[DFT-HSE06] Al5Rh4Ru (space group P4/mmm, tetragonal), (1 1 0) surface, 8.4 Å thick film (remark: doubtful: it includes the strain energy of another functional's geometry): surface energy = 2.30 J/m^2
[DFT-HSE06] MoZnF6 (space group R-3, rhombohedral), (11-20) surface, 5.2 Å thick film (remark: doubtful: it includes the strain energy of another functional's geometry): surface energy = 0.46 J/m^2
[DFT-PBEsol] Tl2MnCl2Br4 (space group I4/mmm), (101) surface, 17.1 Å film: surface energy = 0.06 J/m^2
[r2SCAN+D3(BJ)+SOC] AuCuCs2Cl2Br4 (space group I4/mmm, tetragonal), (1 0 0) surface, 11.2 Å thick film: surface energy = 0.24 J/m^2